Computed values

* plutonium osmium boride (PuOsB4) (#65), V_B^0 (site 3 of 3), 24-site supercell: r2SCAN (remark: not the ground state) density of states within about 0.4 eV of the Fermi energy 0.437 states/eV per atom, spin polarisation near the Fermi level 49.54 %, cell spin magnetic moment 17.06 Bohr magnetons, highest spin magnetic moment among all atomic sites 4.497 Bohr magnetons
* intermetallic YPt2Pd (#123), Ni_Pt, site fraction 1/16: HSE06 density of states within about 0.4 eV of the Fermi energy 0.438 states/eV per atom
* CrSb3Se4S4 (#12): revTPSS density of states within about 0.4 eV of the Fermi energy 0.297 states/eV per atom, spin polarisation near the Fermi level -1.64 %, highest spin magnetic moment among all atomic sites 2.575 Bohr magnetons
* Fe2TlSnO6 (R3), Mn substituting for Fe (site 2 of 2), 1 in 8: PBEsol density of states within about 0.4 eV of the Fermi energy 0.474 states/eV per atom, spin polarisation near the Fermi level 5.22 %, cell spin magnetic moment 1.227 Bohr magnetons, highest spin magnetic moment among all atomic sites 3.693 Bohr magnetons
* intermetallic CrAu2 (#139), V_Au^0, 24-site supercell: r2SCAN density of states within about 0.4 eV of the Fermi energy 0.526 states/eV per atom, cell spin magnetic moment 0.081 Bohr magnetons, highest spin magnetic moment among all atomic sites 3.869 Bohr magnetons, spin polarisation near the Fermi level -0.23 %
* yttrium germanide (Y5Ge6) (#65): r2SCAN density of states within about 0.4 eV of the Fermi energy 0.422 states/eV per atom
* CaZnGe (P63/mmc), Al substituting for Zn, 1 in 8: r2SCAN density of states within about 0.4 eV of the Fermi energy 0.289 states/eV per atom
* Ti8CN4 (P-4m2): r2SCAN density of states within about 0.4 eV of the Fermi energy 0.516 states/eV per atom
* intermetallic TaCo (#63): AM05 density of states within about 0.4 eV of the Fermi energy 1.137 states/eV per atom
* CrB-type MnB, Sc_Mn, site fraction 1/12: r2SCAN density of states within about 0.4 eV of the Fermi energy 0.379 states/eV per atom, spin polarisation near the Fermi level 4.35 %, cell spin magnetic moment 22.55 Bohr magnetons, highest spin magnetic moment among all atomic sites 2.267 Bohr magnetons
* Ba3Sc2ZrO9 (P-3m1), Mg substituting for Sc, 16.7% Mg: PBEsol density of states within about 0.4 eV of the Fermi energy 0.868 states/eV per atom
* Zr2Hf4CN5 (#12), V_Hf^0, 36-site supercell: r2SCAN density of states within about 0.4 eV of the Fermi energy 0.211 states/eV per atom